Mg6PtAg2 (space group P-3m1), (10-10) surface, 16.2 Å film by MS-PBEl -> calculated E_g 0.00 eV
InAuZrTe3 (space group P21/m), (010) surface, 6.1 Å film by HSE06 -> calculated E_g 0.00 eV
intermetallic La6ZnBi2 (space group P-62m) by HISS -> calculated E_g 0.00 eV
MgZn3SeTe3 (space group Cm) by HSE06 -> calculated E_g 1.91 eV
strontium calcium indium germanide SrCa2In2Ge (space group Cmcm), (010) slab, 11.7 Å thick by HISS -> calculated E_g 0.00 eV
calcium indium nitride Ca3InN3 (space group Cmcm) by HSE06 -> calculated E_g 0.96 eV
tungsten titanium oxide WTi2O6, (10-10)-cut slab, about 13 Å thick, orientation given in the ordered crystal's axes, with niobium in place of the outermost titanium by HSE06 -> calculated E_g 0.00 eV
intermetallic ScPtAgZn (110) surface (space group F-43m), 11.3 Å thick by SCAN+rVV10 -> calculated E_g 0.00 eV